compound; space group; system; functional; remark; result
tetragonal Cd2ZnSeTe2; I-4m2; -; optB88-vdW; -; "c13 35.26 GPa; c33 55.25 GPa; c44 19.86 GPa; polycrystalline Poisson's ratio ν (Hill average) 0.340; aggregate compressional wave velocity VP 3.377 km s⁻¹; transverse wave speed cT in a polycrystalline solid 1.663 km s⁻¹"
tetragonal Rh2Pd; I4/mmm; Ru_Rh center, 1 in 18; r²SCAN+rVV10; -; density of electronic states g(E) within roughly 0.4 eV on either side of the Fermi level 1.501 states/eV per atom
La2AlInSe4; Pm; -; vdW-DF; doubtful: it includes the strain energy of another functional's geometry; mixing enthalpy with respect to Pmc21 LaInSe2 and Pmc21 LaAlSe2 10.67 meV/atom
CsRbHCl; R3m; -; DFT (r2SCAN); -; "calculated max. energy gap near EF 3.635 eV; calculated E_gap (HOMO-LUMO) 3.635 eV"
monoclinic scandium orthovanadate (010) surface; P2/c; 15.6 Å film; hybrid DFT (HSE06); -; E_vac − E_VBM 8.57 eV
rhombohedral NbMo6; R-3; -; DFT (PBEsol); -; density of electronic states g(E) within roughly 0.4 eV on either side of the Fermi level 0.565 states/eV per atom
rhombohedral La3Y5S8; R-3m; -; BEEF-vdW; -; density of electronic states g(E) within roughly 0.4 eV on either side of the Fermi level 0.541 states/eV per atom
tetragonal LiPdH (110) surface; P4/mmm; 21.4 Å film; r²SCAN+SOC; -; calculated bandgap energy 0.00 eV
monoclinic InGaSe3; P2_1/m; 2D slab, 4 layers; rVV10; -; cleavage energy -0.17 J m-2
A-type yttrium sesquioxide; -; N_O center (6-fold site), 1 in 18; HISS; -; "calculated E_gap (HOMO-LUMO) 3.075 eV; total magnetization of the cell 1 μB"
orthorhombic Ca2Ni2Zn; Immm; Ca_Zn[0] center, 40-atom cell, from the pure elements; hybrid DFT (HSE06); doubtful: it includes the strain energy of another functional's geometry; formation energy 1.74 eV
tetragonal SrCo2N2; I4/mcm; -; hybrid DFT (HSE06); -; formation enthalpy 0.00 eV/atom
orthorhombic dimolybdenum nitride; Pmmn; V_N[0] center, 24-atom cell; r²SCAN-L; -; density of electronic states g(E) within roughly 0.4 eV on either side of the Fermi level 0.541 states/eV per atom
triclinic Na4MoN2SO; P1; -; DFT (r2SCAN); doubtful; reciprocal of the direction-averaged inverse hole effective mass 4.792 m0
hexagonal Mg2La; P6_3/mmc; Cd_Mg center (site 1 of 2), 1 in 24; hybrid DFT (HSE06); -; density of electronic states g(E) within roughly 0.4 eV on either side of the Fermi level 0.813 states/eV per atom
trigonal InGa5N5Sb; P3m1; -; r²SCAN-L; -; density of electronic states g(E) within roughly 0.4 eV on either side of the Fermi level 0.102 states/eV per atom
orthorhombic sodium ozonide (010) surface; Imm2; 13.5 Å film; hybrid DFT (HSE06); -; electron work function 5.77 eV
ScInS3; Cmc21; sheet, 1 layer; HSE06+D3; -; conduction band minimum below the vacuum level 4.08 eV
orthorhombic ScNiPt4; Cmmm; -; DFT (PBEsol); -; formation enthalpy -0.51 eV/atom
BaAu; Pnma; (100) surface, 4.1 Å film; hybrid DFT (HSE06); doubtful; density of electronic states g(E) within roughly 0.2 eV on either side of the Fermi level 1.255 states/eV per atom
tetragonal BaMnIrAs2; I-4m2; V_Ba[0] center, 25-atom cell, from the pure elements; DFT (r2SCAN); not the ground state; formation energy 2.81 eV
trigonal BaBi2O6; P-31m; Se_O center, 1 in 18; DFT (PBEsol); -; substitutional energy 2.05 eV
Ge4Sb2Te7; R-3m; neutral Te vacancy (site 2 of 4), 52-atom cell; hybrid DFT (HSE06); -; calculated E_gap (HOMO-LUMO) 0.124 eV
Ca4HfNb3N8; R-3m; neutral C interstitial, 32-atom cell, from the pure elements; r²SCAN+SOC; doubtful: it includes the strain energy of another functional's geometry; formation energy 3.88 eV